crystal & symmetry & case & theory & remark & result \\
\hline
Mo₃S₃Br & R3̄ & neutral Mo vacancy (V_Mo), 28 atoms/cell & DFT-PBEsol & - & average DOS within approximately ±0.4 eV of the Fermi level 0.451 states/eV per atom \\
ZrNi₄Ag & F4̄3m & neutral Zr vacancy (V_Zr), 24 atoms/cell & r2SCAN+rVV10 & - & average DOS within approximately ±0.4 eV of the Fermi level 0.871 states/eV per atom; spin polarisation in the vicinity of the Fermi level -38.99 %; net spin magnetic moment per cell 5.393 μB; largest local spin magnetic moment μ_spin 0.408 μB \\
Nb4CuSi & P4/mcc & - & DFT-PBEsol & - & average DOS within approximately ±0.4 eV of the Fermi level 0.876 states/eV per atom \\
hexagonal NbB₂ & - & La incorporated on the Nb sublattice (La_Nb), substituted fraction x = 1/8 & mBEEF & - & average DOS within approximately ±0.4 eV of the Fermi level 0.337 states/eV per atom \\
YZnIn₂ & P4/mmm & - & SG4 & - & average DOS within approximately ±0.4 eV of the Fermi level 0.377 states/eV per atom \\
PbNbO₃ & Pm3̄m & neutral Nb vacancy (V_Nb), 40 atoms/cell & DFT-PBEsol & - & average DOS within approximately ±0.4 eV of the Fermi level 0.256 states/eV per atom \\
LaAg₂Zn & R3̄m & - & vdW-DF3-opt1 & - & average DOS within approximately ±0.4 eV of the Fermi level 0.671 states/eV per atom \\
Sc₂Zn₃In₃ & Pmmm & Nb incorporated on the Sc sublattice (Nb_Sc), substituted fraction x = 1/8 & vdW-DF3-opt1 & - & average DOS within approximately ±0.4 eV of the Fermi level 0.435 states/eV per atom \\
Ta4AlS8 & F-43m & Br substituting for S (3-fold site), 12.5% Br & DFT-PBEsol & - & average DOS within approximately ±0.4 eV of the Fermi level 0.241 states/eV per atom \\
Hf₂ZrC₂ & R3̄m & N incorporated on the C sublattice (N_C), substituted fraction x = 1/14 & vdW-DF-cx & - & average DOS within approximately ±0.4 eV of the Fermi level 0.493 states/eV per atom \\
YScZnIn & F4̄3m & neutral In vacancy (V_In), 32 atoms/cell & DFT-r2SCAN & - & average DOS within approximately ±0.4 eV of the Fermi level 0.734 states/eV per atom \\
alpha-Ta₅Si₃ & - & Fe incorporated on the Ta sublattice (Fe_Ta) (site 3 of 3), dopant: Fe, 5% & DFT-PBEsol & - & average DOS within approximately ±0.4 eV of the Fermi level 0.402 states/eV per atom; spin polarisation in the vicinity of the Fermi level -5.88 %; net spin magnetic moment per cell 2.835 μB; largest local spin magnetic moment μ_spin 2.315 μB \\
Pd₂InSb & P6̄m2 & Si incorporated on the Sb sublattice (Si_Sb), substituted fraction x = 1/8 & HSEsol & - & average DOS within approximately ±0.4 eV of the Fermi level 0.382 states/eV per atom \\
RbVSe₂ & Fddd & neutral vanadium vacancy (Vac_V) (site 2 of 2), 32 atoms/cell & DFT-r2SCAN & - & average DOS within approximately ±0.4 eV of the Fermi level 0.332 states/eV per atom; spin polarisation in the vicinity of the Fermi level -3.06 %; net spin magnetic moment per cell 6.19 μB; largest local spin magnetic moment μ_spin 1.540 μB \\
YFeIn₅ & P4/mmm & neutral Y-on-Fe antisite (Y_Fe), 28 atoms/cell & DFT-r2SCAN & - & average DOS within approximately ±0.4 eV of the Fermi level 0.410 states/eV per atom; spin polarisation in the vicinity of the Fermi level 3.93 %; net spin magnetic moment per cell 2.752 μB; largest local spin magnetic moment μ_spin 2.652 μB \\
ScZrZn₂ & P4/mmm & neutral Zn-on-Zr antisite (Zn_Zr), 32 atoms/cell & DFT-r2SCAN & - & average DOS within approximately ±0.4 eV of the Fermi level 0.695 states/eV per atom \\
Sc₃CoAu₂ & P4/mmm & neutral Sc-on-Co antisite (Sc_Co), 24 atoms/cell & DFT-PBEsol & - & average DOS within approximately ±0.4 eV of the Fermi level 0.840 states/eV per atom; net spin magnetic moment per cell 0.000 μB; largest local spin magnetic moment μ_spin 0.000 μB \\
Mn₃Fe₂Si₃ & P6₃/mcm & Bi incorporated on the Si sublattice (Bi_Si), dopant: Bi, 16.7% & TPSS & - & average DOS within approximately ±0.4 eV of the Fermi level 0.692 states/eV per atom; spin polarisation in the vicinity of the Fermi level -35.63 %; net spin magnetic moment per cell 24 μB; largest local spin magnetic moment μ_spin 3.323 μB \\
Pd₂P & P31m & neutral H interstitial (Hᵢ), 27 atoms/cell & rMS-RPBEl & - & average DOS within approximately ±0.4 eV of the Fermi level 0.452 states/eV per atom \\
Ca6Mg5Al & C2/m & Zn substituting for Mg (site 1 of 3), 1 in 10 & DFT-HSE06 & - & average DOS within approximately ±0.4 eV of the Fermi level 0.573 states/eV per atom \\
LaFeAl4 & Pmma & Zn substituting for Al (next to 6 Al, 2 Fe and 4 La), 1 in 16 & optPBE-vdW & - & average DOS within approximately ±0.4 eV of the Fermi level 0.636 states/eV per atom \\
BaAl₂Sn₂ & P4/nmm & - & optB88-vdW & - & average DOS within approximately ±0.4 eV of the Fermi level 0.358 states/eV per atom \\
Ca3Ga4Al2 & C2/m & neutral O interstitial, 27-atom cell & HISS & - & average DOS within approximately ±0.4 eV of the Fermi level 0.214 states/eV per atom \\
Ge2Si7C3 & Cm & - & DFT-r2SCAN & - & average DOS within approximately ±0.4 eV of the Fermi level 0.097 states/eV per atom \\
Ta2Se & P4/nmm & Cl substituting for Se, 1 in 8 & DFT (LDA) & - & average DOS within approximately ±0.4 eV of the Fermi level 0.641 states/eV per atom \\
Sc6PtSeS & P-6 & - & DFT (LDA) & - & average DOS within approximately ±0.4 eV of the Fermi level 1.058 states/eV per atom; mixing enthalpy with respect to P6̄2m Sc₆PtSe₂ and P6̄2m Sc₆PtS₂ 1.420 meV atom⁻¹ \\
Pt2Si & I4/mmm & Rh substituting for Pt, 1 in 16 & DFT-r2SCAN & doubtful: the cell's symmetry or starting geometry may have kept it from a lower structure & average DOS within approximately ±0.4 eV of the Fermi level 0.380 states/eV per atom \\
Mg₄GaSn & P4/mmm & - & DFT (LDA) & - & average DOS within approximately ±0.4 eV of the Fermi level 0.332 states/eV per atom \\
Cr₃Ni₅ & Cmmm & neutral Cr vacancy (V_Cr) (next to 2 Cr and 10 Ni), 32 atoms/cell & DFT-PBEsol & doubtful & average DOS within approximately ±0.4 eV of the Fermi level 1.278 states/eV per atom; spin polarisation in the vicinity of the Fermi level 26.00 %; net spin magnetic moment per cell 3.27 μB; largest local spin magnetic moment μ_spin 1.585 μB \\
ZrNbSe₂Te₂ & P2/m & neutral Te vacancy (V_Te), 24 atoms/cell & SOGGA & - & average DOS within approximately ±0.4 eV of the Fermi level 0.545 states/eV per atom \\
Ru₇Co₃ & P6̄m2 & Mn incorporated on the Co sublattice (Mn_Co) (site 1 of 2), dopant: Mn, 11.1% & GAM & - & average DOS within approximately ±0.4 eV of the Fermi level 1.007 states/eV per atom; spin polarisation in the vicinity of the Fermi level -10.39 %; net spin magnetic moment per cell 14.35 μB; largest local spin magnetic moment μ_spin 3.064 μB \\
SrNiAl₂ & R3m & - & DFT-PBEsol & - & average DOS within approximately ±0.4 eV of the Fermi level 0.584 states/eV per atom \\